DFT results

## amorphous Ni$_{50}$Zr$_{50}$ with one Zr atom replaced by Zn, averaged over sites
PBEsol on r2SCAN geometries results
remark: not checked against measurements; a learned potential made the glass; only 1 site gave a value; sites were chosen for an easy hop of the host's atom
binding energy to a neighbouring Zr vacancy (positive if they attract): -0.15 eV
barrier to hop into a neighbouring Zr vacancy: 0.30 eV